Calculated properties

Crystal  Space group  Case  Method  Remark  Result
GeMoO4  I41md, #109  -  r2SCAN meta-GGA  -  atomic volume 10.4 Å3/atom
Ga5NPAs3  Cm  -  HSE06 hybrid DFT  -  ΔEf -0.35 eV/atom
GaAl4Sb5  I-4m2  -  r2SCAN meta-GGA  -  hole eff. mass (directional harmonic avg.) 0.175 m0
GeF4  I-43m, #217  at a pressure of 2 GPa  DFT-LDA  -  lowest optical-branch frequency at the BZ center (negative for an imaginary mode) 145.2 cm-1
Mo3Pt  P2/m, #10  -  HSE06 hybrid DFT  -  mean density of states in a window of roughly ±0.4 eV centred on EF 0.626 states/eV per atom
Ge2Se3S  Fmm2, #42  -  HISS  -  atomic volume 22.3 Å3/atom
PdPtGe  P4/nmm, #129  -  HSE06 hybrid DFT  -  mean density of states in a window of roughly ±0.2 eV centred on EF 0.129 states/eV per atom
RhCu2Al  F-43m, #216  -  r2SCAN meta-GGA  -  lowest optical-branch frequency at the BZ center (negative for an imaginary mode) 164.4 cm-1
Ba2LiAuAs2  P-6m2, #187  +2% biaxial strain in (10-10), no Poisson relaxation  PET-OMat-S (machine-learned potential)  -  strain energy 6.759 meV atom⁻¹; mean in-plane stress σ∥ (positive = tensile) 1.870 GPa
Be4SeTe3  P-4m2, #115  at a pressure of 4 GPa  r2SCAN meta-GGA  -  unit-cell edge length a 3.853 Å; c lattice constant 10.84 Å; ρ 5.135 g/cc; average nearest-neighbor distance 2.340 Å; shortest bond length from Te to its first coordination sphere 2.385 Å; maximum distance from Te to its first-shell neighbors 2.391 Å
FeIr4  I4/m  -  HISS  not the ground state  atomic volume 13.7 Å3/atom
Ga2TaAsO8  Cmmm  -2.4% biaxial strain in the (010) plane  r2SCAN meta-GGA  -  atomic volume 9.9 Å3/atom